DFT results

At the HSE06 on r2SCAN geometries level, a Zn atom (bonded to 4 O; 3.90 Å from the defect) at interstitial H (charge -1; as H on metal; nearest metals Zn at 1.7 Å, Zn at 1.7 Å, Ga at 2.9 Å, Zn at 3.2 Å and Zn at 3.2 Å) in amorphous gallium-zinc oxide (1:5 Ga:Zn) (remark: such values missed their lab check; a learned potential made the glass; usually not the lowest form at this charge) shows a quadrupole coupling C_Q of ⁶⁷Zn of -15.2 MHz.
According to DFT (r2SCAN), a Zn atom (bonded to 4 O; 3.62 Å from the defect) at interstitial H (charge -1; as H on metal; nearest metals Zn at 1.6 Å, Zn at 1.9 Å, Zn at 2.1 Å, Zn at 3.0 Å and Zn at 3.1 Å) in amorphous indium-zinc oxide (1:5 In:Zn) (remark: such values missed their lab check; a learned potential made the glass; usually not the lowest form at this charge) has a quadrupole coupling C_Q of ⁶⁷Zn of -15.7 MHz and a field-gradient asymmetry η of 0.70.
At the r2SCAN with semicore states level, a Zn atom (bonded to 3 O at 1.89 to 1.94 Å) in amorphous indium-zinc oxide (2:1 In:Zn) (pristine structure from quench run 3) (remark: such values missed their lab check; a learned potential made the glass) shows a quadrupole coupling C_Q of ⁶⁷Zn of 53.1 MHz.
At the DFT (r2SCAN) level, a Zn atom (bonded to 4 O; 3.24 Å from the defect) at an O vacancy holding one H (charge -1; as H on metal; the missing O was bonded to 2 Ga and 2 Zn; nearest metals Ga at 1.7 Å, Zn at 2.1 Å, Ga at 2.3 Å, Zn at 2.4 Å and Zn at 2.8 Å) in amorphous gallium-zinc oxide (1:1 Ga:Zn) (remark: such values missed their lab check; a learned potential made the glass; it may ionize in a larger cell; metals trap two of the electrons; the sign means little, as η is near 1) shows a quadrupole coupling C_Q of ⁶⁷Zn of -11.3 MHz and a field-gradient asymmetry η of 0.91.
At the LAK on r2SCAN geometries level, a Zn atom (bonded to 5 O at 2.00 to 2.20 Å) in amorphous indium-zinc oxide (5:1 In:Zn) (pristine structure from quench run 4) (remark: such values missed their lab check; a learned potential made the glass) shows a quadrupole coupling C_Q of ⁶⁷Zn of -18.4 MHz.
According to HSE06 on r2SCAN geometries, a Zn atom (bonded to 4 O; 3.57 Å from the defect) at an O vacancy holding two H (charge 0; as two H on metals; the missing O was bonded to 2 Ga and 2 Zn; nearest metals Ga at 2.2 Å, Ga at 2.4 Å, Zn at 2.5 Å, Zn at 2.6 Å and Ga at 3.6 Å) in amorphous gallium-zinc oxide (2:1 Ga:Zn) (remark: such values missed their lab check; a learned potential made the glass) has a quadrupole coupling C_Q of ⁶⁷Zn of 30.0 MHz.
At the DFT (r2SCAN) level, a Zn atom (bonded to 4 O; 3.27 Å from the defect) at an O vacancy (charge 0; the missing O was bonded to 3 In; nearest metals In at 1.4 Å, In at 2.1 Å, In at 2.2 Å, Ga at 3.1 Å and Zn at 3.3 Å) in In-Ga-Zn oxide (amorphous, 2:3:1 metal atomic ratio) (remark: such values missed their lab check; a learned potential made the glass) shows a quadrupole coupling C_Q of ⁶⁷Zn of 26.1 MHz and a field-gradient asymmetry η of 0.68.
At the r2SCAN with semicore states level, a Zn atom (bonded to 4 O at 1.95 to 1.99 Å) (the lower in coupling of 2 such) in amorphous In-Zn oxide (In:Zn = 1:2) (defect-free, quenched sample 7) (remark: such values missed their lab check; a learned potential made the glass) shows a quadrupole coupling C_Q of ⁶⁷Zn of -9.7 MHz.
According to LAK on r2SCAN geometries, a Zn atom (bonded to 3 O; to 4 O without the defect; 2.55 Å from the defect) at an O vacancy (charge +2; the missing O was bonded to 1 In, 1 Ga and 1 Zn; nearest metals Ga at 2.4 Å, Zn at 2.6 Å, In at 2.6 Å, Ga at 2.8 Å and Ga at 2.9 Å) in In-Ga-Zn oxide (amorphous, 1:4:1 metal atomic ratio) (remark: such values missed their lab check; a learned potential made the glass) has a quadrupole coupling C_Q of ⁶⁷Zn of 57.0 MHz.
According to LAK on r2SCAN geometries, a Zn atom (bonded to 4 O and 1 H; to 5 O without the defect; 2.03 Å from the defect) at an O vacancy holding one H (charge +1; as H on metal; the missing O was bonded to 2 Ga and 1 Zn; nearest metals Ga at 1.7 Å, Zn at 2.0 Å, Ga at 2.5 Å, Ga at 2.8 Å and Ga at 3.2 Å) in amorphous gallium-zinc oxide (5:1 Ga:Zn) (remark: such values missed their lab check; a learned potential made the glass) has a quadrupole coupling C_Q of ⁶⁷Zn of 22.5 MHz.
At the LAK on r2SCAN geometries level, a Zn atom (bonded to 4 O; 3.65 Å from the defect) at an O vacancy (charge 0; the missing O was bonded to 4 In; nearest metals In at 1.4 Å, In at 2.0 Å, In at 2.4 Å, In at 2.5 Å and Zn at 3.3 Å) in amorphous In-Zn oxide (In:Zn = 1:1) (remark: such values missed their lab check; a learned potential made the glass) shows a quadrupole coupling C_Q of ⁶⁷Zn of -21.3 MHz.
According to LAK on r2SCAN geometries, a Zn atom (bonded to 4 O at 1.94 to 2.14 Å) in amorphous In-Ga-Zn oxide (In:Ga:Zn = 2:1:3) (defect-free, quenched sample 3) (remark: such values missed their lab check; a learned potential made the glass) has a quadrupole coupling C_Q of ⁶⁷Zn of -21.2 MHz.
At the LAK on r2SCAN geometries level, a Zn atom (bonded to 3 O; to 4 O without the defect; 1.60 Å from the defect) at an O vacancy (charge 0; the missing O was bonded to 1 Ga and 2 Zn; nearest metals Zn at 1.6 Å, Ga at 1.6 Å, Zn at 2.1 Å, Zn at 3.3 Å and Ga at 3.3 Å) in In-Ga-Zn oxide (amorphous, 1:1:2 metal atomic ratio) (remark: such values missed their lab check; a learned potential made the glass; includes a lasting rearrangement of the glass; the sign means little, as η is near 1) shows a quadrupole coupling C_Q of ⁶⁷Zn of 11.6 MHz.
According to r2SCAN with semicore states, a Zn atom (bonded to 4 O at 1.95 to 2.05 Å) in amorphous indium-zinc oxide (1:3 In:Zn) (pristine structure from quench run 6) (remark: such values missed their lab check; a learned potential made the glass) has a quadrupole coupling C_Q of ⁶⁷Zn of 19.3 MHz.
According to LAK on r2SCAN geometries, a Zn atom (bonded to 4 O and 1 H; to 4 O without the defect; 1.78 Å from the defect) at interstitial H (charge -1; as H on metal; nearest metals Ga at 1.6 Å, Zn at 1.8 Å, Ga at 3.1 Å, In at 3.2 Å and Ga at 3.3 Å) in In-Ga-Zn oxide (amorphous, 1:3:2 metal atomic ratio) (remark: such values missed their lab check; a learned potential made the glass; usually not the lowest form at this charge) has a quadrupole coupling C_Q of ⁶⁷Zn of 14.9 MHz.
According to HSE06 on r2SCAN geometries, a Zn atom (bonded to 4 O; 3.68 Å from the defect) at an O vacancy (charge +2; the missing O was bonded to 1 Ga and 3 Zn; nearest metals Ga at 2.1 Å, Zn at 2.3 Å, Zn at 2.4 Å, Zn at 2.5 Å and Zn at 3.2 Å) in amorphous gallium-zinc oxide (1:2 Ga:Zn) (remark: such values missed their lab check; a learned potential made the glass) has a quadrupole coupling C_Q of ⁶⁷Zn of 20.3 MHz.